formula	space group	system	theory	result
S6 Sn2 V1	P-3m1	under uniaxial strain of +3% in the [0001] direction, other dimensions fixed	HSE06	maximum atom-resolved spin moment 1.195 Bohr magnetons
In5Ga3N8	P-4	-	PET-OMAD-S (machine-learned potential)	VRH shear modulus G 63.24 GPa; Young's modulus (Voigt–Reuss–Hill average) 165.9 GPa; C11 199.3 GPa; C12 120.3 GPa; C13 123.0 GPa; C33 190.5 GPa
Cd2 Mg2 Se7 Zn3	R3m	-	PBE	directional harmonic mean hole mass ⟨1/mh*⟩⁻¹ 0.324 m0
KNiP3O9	R3	-	revTPSS	maximum atom-resolved spin moment 1.689 Bohr magnetons
Mg1 O8 V4	F-43m	-	revPBE	density of electronic states g(E) within roughly 0.4 eV on either side of the Fermi level 0.484 states/eV per atom; electron spin polarization in an energy window around EF 61.37 %; maximum atom-resolved spin moment 1.065 Bohr magnetons
HfSc3N4	Pm-3m	+1.5% uniaxial strain along [001]	WC	theoretical energy gap 0.0 eV
HfZr3S8	R-3m	-	MACE-MPA-0 (machine-learned potential)	E_f -1.3 eV atom⁻¹
C1 Nb1 W1	P3m1	-	WC	density of electronic states g(E) within roughly 0.2 eV on either side of the Fermi level 0.361 states/eV per atom; mean magnitude of the group velocity on the Fermi surface 6.323 10⁵ m/s